Crystal; System; Theory; Remark; Result
S substituted for one Ta atom 3.7 Å beneath the N-terminated (101̄1) surface of ε-TaN; -; BEEF-vdW on rescaled rev-vdW-DF2 geometries; "the same calculation in rev-vdW-DF2 missed its lab check on pure metals; metastable, as a structure with a displaced host atom lies over 1 eV lower"; E_sub (S from H₂S(g) − H₂(g), Ta to Ta(s)) 7.02 eV
Li on Ta's site in amorphous TaC; mean over sites; r2SCAN meta-GGA; "not checked against measurements; a learned potential made the glass"; substitutional defect formation energy (bulk Li and bulk Ta reservoirs) 1.47 eV
H substituting for one Ru atom at a depth of 0.7 Å in Ru(101̄0); side-of-vacancy site for H, vacancy formation energy included; BEEF-vdW on rescaled rev-vdW-DF2 geometries; the same calculation in rev-vdW-DF2 missed its lab check on pure metals; "defect formation energy of substitutional H at Ru site, referenced to gaseous ½ H₂ and elemental solid Ru 1.16 eV; energy of the impurity at this site relative to the same kind of site 4.6 Å deep (negative means more stable here) -1.48 eV"
one Rh atom filling a single Al vacancy in the top atomic layer of the Al-terminated (100) facet of RuAl; -; BEEF-vdW on rescaled rev-vdW-DF2 geometries; the same calculation in rev-vdW-DF2 missed its lab check on pure metals; "energy to replace one aluminum atom with rhodium using the elemental solids as reservoirs 1.66 eV; energy of the impurity at this site relative to the same kind of site 5.8 Å deep (negative means more stable here) -0.56 eV"
one rhodium atom incorporated at the ruthenium lattice site 0.2 Å below the ruthenium/silicon-terminated (110) surface of RuSi with the CsCl-type structure; -; r2SCAN+rVV10 on rescaled rev-vdW-DF2 geometries; the same calculation in rev-vdW-DF2 missed its lab check on pure metals; "energy to replace one ruthenium atom with rhodium using the elemental solids as reservoirs -0.46 eV; energy of the impurity at this site relative to the same kind of site 4.2 Å deep (negative means more stable here) -0.47 eV"
Zn on W's site in amorphous W36Si14N50; mean over sites; RPBE on r2SCAN geometries; "not checked against measurements; a learned potential made the glass; the glass settled further at some sites"; substitutional defect formation energy (bulk Zn and bulk W reservoirs) 0.11 eV
La_Ta substitutional defect in amorphous TaC; avg. over sites; r2SCAN meta-GGA; "not checked against measurements; a learned potential made the glass"; substitutional defect formation energy (bulk La and bulk Ta reservoirs) 1.64 eV
Al substituting for one W atom at a depth of 3.1 Å in W(100); -; BEEF-vdW on rescaled rev-vdW-DF2 geometries; the same calculation in rev-vdW-DF2 missed its lab check on pure metals; "energy to replace one tungsten atom with aluminum using the elemental solids as reservoirs 0.01 eV; energy of the impurity at this site relative to the same kind of site 4.6 Å deep (negative means more stable here) -0.46 eV"
V on Ta's site in amorphous Ta4N; mean over sites; RPBE on r2SCAN geometries; "not checked against measurements; a learned potential made the glass"; substitutional defect formation energy (bulk V and bulk Ta reservoirs) -0.19 eV
La_Zr substitutional defect in amorphous ZrB₂; avg. over sites; PBEsol on r2SCAN geometries; "not checked against measurements; a learned potential made the glass"; substitutional defect formation energy (bulk La and bulk Zr reservoirs) 1.93 eV
Ti(0001) with one top-layer Ti atom replaced by Ag; -; RPBE on rescaled rev-vdW-DF2 geometries; "the same calculation in rev-vdW-DF2 missed its lab check on pure metals; magnetic, but relaxed without spin"; "energy to replace one titanium atom with silver using the elemental solids as reservoirs -0.61 eV; energy of the impurity at this site relative to the same kind of site 4.5 Å deep (negative means more stable here) -0.83 eV"
Pd in place of one Co atom 0.1 Å below the Co/Si-terminated CoSi(100) surface; -; rev-vdW-DF2; "this method missed its lab check on pure metals; the clean slab may be magnetic"; formation energy of substitutional Pd on the Co site, referenced to solid Pd and ferromagnetic solid Co -0.57 eV
Y_Hf substitutional defect in amorphous Hf₄₁Si₁₁N₄₈; avg. over sites; RPBE on r2SCAN geometries; "not checked against measurements; a learned potential made the glass"; substitutional defect formation energy (bulk Y and bulk Hf reservoirs) -0.20 eV
I-substituted TiSi(210) (one Si replaced in the terminating Si/Ti plane); lattice constants b < c < a, I shifts off the site in the relaxed structure; RPBE on rescaled rev-vdW-DF2 geometries; the same calculation in rev-vdW-DF2 missed its lab check on pure metals; "incorporation energy of I in place of Si (I supplied by gaseous HI minus ½ H₂, displaced atom going to crystalline Si) -0.20 eV; energy of the impurity at this site relative to the same kind of site 5.0 Å deep (negative means more stable here) -4.61 eV"
Hf on Zr's site in amorphous ZrB2; mean over sites; PBEsol on r2SCAN geometries; "not checked against measurements; a learned potential made the glass"; substitutional defect formation energy (bulk Hf and bulk Zr reservoirs) 0.09 eV
substitutional In at the Si site 3.3 Å below the Ni/Si-terminated NiSi(010) surface; axis convention b < a < c; r2SCAN+rVV10 on rescaled rev-vdW-DF2 geometries; the same calculation in rev-vdW-DF2 missed its lab check on pure metals; "substitutional incorporation energy (In source: gaseous InH₃ minus 3/2 H₂, Si sink: crystalline Si) -0.79 eV; energy of the impurity at this site relative to the same kind of site 5.0 Å deep (negative means more stable here) -0.15 eV"
substitutional Sb at the Mo site 4.6 Å below the Si-terminated (101̄1) surface of hexagonal MoSi₂; -; BEEF-vdW on rescaled rev-vdW-DF2 geometries; the same calculation in rev-vdW-DF2 missed its lab check on pure metals; substitutional incorporation energy (Sb source: gaseous SbH₃ minus 3/2 H₂, Mo sink: crystalline Mo) 4.63 eV
Pd in place of one Al atom 1.1 Å below the Al-terminated Al3Ti(110) surface; -; rev-vdW-DF2; this method missed its lab check on pure metals; "energy to replace one aluminum atom with palladium using the elemental solids as reservoirs -0.15 eV; energy of the impurity at this site relative to the same kind of site 4.0 Å deep (negative means more stable here) -0.67 eV"
substitutional Nb at the Rh site 4.3 Å below the Al/Rh-terminated RhAl(110) surface; -; r2SCAN+rVV10 on rescaled rev-vdW-DF2 geometries; the same calculation in rev-vdW-DF2 missed its lab check on pure metals; energy to replace one rhodium atom with niobium using the elemental solids as reservoirs 3.48 eV
Rh(110) with one top-layer Rh atom replaced by H; side-of-vacancy site for H, vacancy formation energy included; BEEF-vdW on rescaled rev-vdW-DF2 geometries; the same calculation in rev-vdW-DF2 missed its lab check on pure metals; "defect formation energy of substitutional H at Rh site, referenced to gaseous ½ H₂ and elemental solid Rh 0.26 eV; energy of the impurity at this site relative to the same kind of site 5.2 Å deep (negative means more stable here) -1.41 eV"
Ir in place of one Mo atom 4.6 Å below the Mo(100) surface; -; RPBE on rescaled rev-vdW-DF2 geometries; the same calculation in rev-vdW-DF2 missed its lab check on pure metals; energy to replace one molybdenum atom with iridium using the elemental solids as reservoirs 0.08 eV
Nb on W's site in amorphous W4N; mean over sites; RPBE on r2SCAN geometries; "not checked against measurements; a learned potential made the glass"; substitutional defect formation energy (bulk Nb and bulk W reservoirs) -0.32 eV
Ru_Ti defect at a depth of 1.0 Å in Si-terminated C49-TiSi₂(021); lattice parameters a < c < b; RPBE on rescaled rev-vdW-DF2 geometries; "the same calculation in rev-vdW-DF2 missed its lab check on pure metals; the real surface would probably be partly covered by its own adatoms"; "energy to replace one titanium atom with ruthenium using the elemental solids as reservoirs 0.35 eV; energy of the impurity at this site relative to the same kind of site 4.5 Å deep (negative means more stable here) -1.28 eV"
amorphous Ru₅₀Ti₅₀ with one Ti atom replaced by V; avg. over sites; RPBE on r2SCAN geometries; "not checked against measurements; a learned potential made the glass; only 1 site gave a value"; substitutional defect formation energy (bulk V and bulk Ti reservoirs) 0.46 eV